DFT results

ordered Ba0.5Ca0.5TiO3 (Pmm2), +1.5% [010] uniaxial strain by r2SCAN => lattice parameter a 3.900 Å, lattice parameter b 7.919 Å, unit cell dimension c 4.004 Å, crystal density 4.957 g/cm³, avg. NN distance r_NN 2.050 Å, minimum distance from O to its nearest neighbors 1.837 Å
ordered Sn0.125Si0.875 (Amm2), +2% (001) biaxial strain by LAK => strain energy per atom 9.023 meV per atom, ⟨σ_∥⟩ (tension positive) 3.188 GPa
CSi3 (Pmma) by LDA => computed bandgap 0.00 eV
VFeSb (F-43m) by PBE (remark: without LO-TO splitting) => highest optical phonon frequency at Γ 270 cm^-1
NaCl-type SrS, +1% [001] uniaxial strain by PBEsol => hole effective mass (harmonic mean over directions) 0.502 m0, strain energy per atom 0.908 meV per atom, uniaxial stress (tension positive) 1.087 GPa
Ti3Co3GeSi2 (P-62m) by AM05 => DOS near E_F (about ±0.2 eV) 0.749 states/eV per atom
ZrO2 (Pca21), -1.5% [010] uniaxial strain by PET-MAD-S 1.6 (machine-learned potential) => strain energy per atom 2.324 meV per atom, uniaxial stress (tension positive) -4.437 GPa
Ga2AlP3 (I-4m2) by GW (G0W0@PBEsol) => computed bandgap 2.17 eV